{"compound": "Co3PtAl4", "space_group": "R3", "method": "LDA", "remark": "doubtful: it includes the strain energy of another functional's geometry", "formation energy referenced to the P213 phases of PtAl and CoAl [meV per atom]": 23.38}